When Li4NCl (R-3m, rhombohedral) (under biaxial strain of -3% in the (0001) plane) is calculated with HSE06@PBE, the computed band gap is 2.74 eV.
We ran PBEsol on CoZnTe2 (R3m, rhombohedral) (under uniaxial strain of -3% in the [1-100] direction) and found that its mean transverse strain ε_trans is 1.063 %.
When GeSi5C6 (P3m1, trigonal) (under uniaxial strain of +3% in the [11-20] direction) is calculated with PBEsol, the computed band gap is 1.23 eV.
We ran PBE+D3(BJ) on 2H beta-GaSe (under biaxial strain of -1.5% in the (0001) plane) and found that its relative change in the (0001) interplanar spacing is 0.789 %.
When BaCaMg4As4 (P2/m) is calculated with PBEsol, the mean atomic volume is 24.9 Å^3/atom.
When a sheet of NbO2 is calculated with PBEsol, the E_vac − EF is 5.46 eV.
We ran PBEsol+SOC on C1b NiMnSb and found that its density of states N(E) averaged over approximately EF ± 0.2 eV is 0.241 states/eV per atom, its mean Fermi velocity ⟨vF⟩ is 8.137 10⁵ m/s and its highest spin moment of any atom is 3.559 Bohr magnetons. Experiment gives it an ordered moment of 3.85 μB (half-Heusler, for Mn, spin moment only, XMCD sum rules).
We ran MACE-MPA-0 (machine-learned potential) on YLuTa2O8 (P2, monoclinic) (remark: without LO-TO splitting) and found that its highest Γ-point phonon frequency is 783 1/cm.
We ran PBEsol on TiPd2Ir (Fm-3m, cubic) and found that its density of states N(E) averaged over approximately EF ± 0.2 eV is 0.914 states/eV per atom and its mean Fermi velocity ⟨vF⟩ is 2.740 10⁵ m/s.
When In3AlO6 (R3, rhombohedral) (under biaxial strain of +1.6% in the (0001) plane) is calculated with LDA, the lattice parameter a is 5.378 Å, the cell length c is 13.72 Å, the volumetric mass density is 6.776 g/cm^3, the mean nearest-neighbour distance is 1.995 Å, the shortest center-to-vertex distance in the In coordination polyhedron is 2.107 Å and the longest center-to-vertex distance in the In coordination polyhedron is 2.269 Å.
When Se (P3_121, trigonal) (under biaxial strain of +1.5% in the (0001) plane) is calculated with LDA, the total energy per atom referenced to zero strain is 0.708 meV atom⁻¹ and the ⟨σ∥⟩ (tension positive) is 0.627 GPa.
We ran MS2 on AlW3 (R-3m, rhombohedral) (remark: doubtful: it includes the strain energy of another functional's geometry) and found that its E_form is 0.20 eV/atom.
We ran r2SCAN on WTi3Si4 (Pmm2, orthorhombic) (under uniaxial strain of -0.5% in the [001] direction) and found that its longest center-to-vertex distance in the Si coordination polyhedron is 3.014 Å and its mean transverse strain ε_trans is 0.166 %.
We ran PET-OMat-S (machine-learned potential) on BAlAsBi (P3m1) (on the lattice of BAlAsSb) (remark: without LO-TO splitting) and found that its highest Γ-point phonon frequency is 473 1/cm.
We ran r2SCAN on MnCo7 (Cmm2) (+3% uniaxial strain along [100], other dimensions held) and found that its magnetic moment is 1.98 μB/atom.
When Ga2AlNAs2 (I-4m2, tetragonal) is calculated with PBE+D4, the wavenumber of the lowest-lying optical phonon at the Brillouin zone centre (negative if imaginary) is 73.68 1/cm.
We ran PBE on AlTaO4 (Cmc21) (+3% uniaxial strain along [001], other dimensions held) and found that its total energy per atom referenced to zero strain is 4.549 meV atom⁻¹ and its tension-positive uniaxial stress is 3.864 GPa.
We ran MACE-MPA-0 (machine-learned potential) on GaB2P3 (P3m1, trigonal) and found that its bulk modulus is 110 GPa.
We ran optB88-vdW on IrCo3GeSi3 (Pm) (on the lattice of IrPt3GeSi3) and found that its density of states N(E) averaged over approximately EF ± 0.2 eV is 0.754 states/eV per atom.
When TiAlC2 (P4/mmm, tetragonal) is calculated with r2SCAN, the bulk modulus is 227 GPa.
When WMoN2 (P3m1, trigonal) (under biaxial strain of -3% in the (10-10) plane) is calculated with PBE, the cell length c is 6.161 Å, the volumetric mass density is 10.86 g/cm^3, the mean nearest-neighbour distance is 1.968 Å, the shortest center-to-vertex distance in the W coordination polyhedron is 1.963 Å, the longest center-to-vertex distance in the W coordination polyhedron is 2.082 Å and the relative change in the (10-10) interplanar spacing is 5.501 %.
When Co3Pd3In2Bi2 (Pmm2, orthorhombic) is calculated with PBEsol, the density of states N(E) averaged over approximately EF ± 0.2 eV is 0.752 states/eV per atom, the spin polarisation in the vicinity of the Fermi level is -26.94 % and the highest spin moment of any atom is 1.325 Bohr magnetons.
When Hf2WMo3N6 (P3m1, trigonal) (under uniaxial strain of -0.8% in the [0001] direction) is calculated with r2SCAN, the density of states N(E) averaged over approximately EF ± 0.4 eV is 0.388 states/eV per atom, the total energy per atom referenced to zero strain is 1.300 meV atom⁻¹ and the tension-positive uniaxial stress is -4.773 GPa.
When cubic LaAlO3 (+3% strain along [110], no Poisson relaxation) is calculated with PBE+D4, the directional harmonic mean hole mass ⟨1/mh*⟩⁻¹ is 0.934 m_0, the total energy per atom referenced to zero strain is 10.79 meV atom⁻¹ and the tension-positive uniaxial stress is 10.74 GPa.
We ran r2SCAN on SnCu (P4/mmm, tetragonal) (keeping the AlCu lattice) (remark: doubtful: it relaxed to a cell whose proportions differ from the given one's by over 8%) and found that its density of states N(E) averaged over approximately EF ± 0.2 eV is 0.348 states/eV per atom and its mean Fermi velocity ⟨vF⟩ is 14.09 10⁵ m/s.
When HfO2 (P4_2/nmc, tetragonal) (under biaxial strain of +2% in the (001) plane) is calculated with PBE, the total energy per atom referenced to zero strain is 14.96 meV atom⁻¹ and the ⟨σ∥⟩ (tension positive) is 10.70 GPa.
We ran PBE on ErS (Fm-3m, cubic) (under uniaxial strain of -1.2% in the [001] direction) (remark: not the ground state) and found that its magnetic moment is 1.12 μB/atom.
We ran PBEsol on a sheet of NbSeI2 (-1.2% biaxial strain in its plane) and found that its mean nearest-neighbour distance is 2.555 Å, its vertical distance between the top and bottom atoms is 4.508 Å, its shortest center-to-vertex distance in the Se coordination polyhedron is 2.296 Å and its longest center-to-vertex distance in the Se coordination polyhedron is 2.296 Å.
When B2 MgAu (under biaxial strain of -3% in the (111) plane) is calculated with PET-OMat-S (machine-learned potential), the wavenumber of the lowest-lying optical phonon at the Brillouin zone centre (negative if imaginary) is 172.9 1/cm.
We ran PET-OMat-S (machine-learned potential) on Ta3NbC4 (Cmmm, orthorhombic) and found that its E_form is -0.61 eV/atom.
When thortveitite-type In2Ge2O7 (C2/m) (at 5 GPa) is calculated with PBE, the computed lowest direct band-gap energy E_dir is 2.056 eV. In experiments on In2Ge2O7 (C2/m) at ambient pressure, the band gap is 4.43 eV.
When Sc5In2N7 (C2/m) (-1.5% biaxial strain in the (001) plane) is calculated with PBEsol, the CBM effective mass is 0.37 m_0.